Calculations on the PaAs₂(001)/Si₃Ge(110) [diamond structure (100)] contact with r2SCAN+rVV10 with HSE06 band edges (remark: this method failed a lab check: a barrier's change between two metals on one substrate) yield an electron barrier of 0.682 eV and a hole barrier of 0.143 eV. Calculations on the HfB₂(101̄1)/BaHI(001) contact with r2SCAN+rVV10 with HSE06 band edges (remark: this method failed a lab check: a barrier's change between two metals on one substrate) yield an electron barrier of 1.34 eV and a hole barrier of 2.15 eV. Calculations on Ag(001) on LaOBr(001) (matlockite structure) with r2SCAN+rVV10 with HSE06 band edges yield an electron barrier of 1.16 eV. Calculations on P63/mmc Zn(10-10) on P2/c InTaO4(010) with r2SCAN+rVV10 with HSE06 band edges (remark: this method failed a lab check: a barrier's change between two metals on one substrate) yield an electron barrier of 1.52 eV and a hole barrier of 3.84 eV. With r2SCAN+rVV10 with HSE06 band edges, we obtain for the In(110)/GaP(100) contact (remark: this method failed a lab check: a barrier's change between two metals on one substrate) an electron barrier of 1.50 eV and a hole barrier of 0.714 eV. Measurements on In on GaP find a Schottky barrier for holes of 1.04 eV ((110) face, laterally homogeneous, image-force corrected, I/V). Calculations on the Ag(111)/NaErS₂(0001) contact with r2SCAN+rVV10 with HSE06 band edges (remark: this method failed a lab check: a barrier's change between two metals on one substrate; 4f levels left out) yield an electron barrier of 2.31 eV and a hole barrier of 0.825 eV.